Computed values

## hexagonal ScAgNiGa (P6_3mc)
TM results
remark: doubtful: it includes the strain energy of another functional's geometry
formation energy from the elements: -0.4 eV atom⁻¹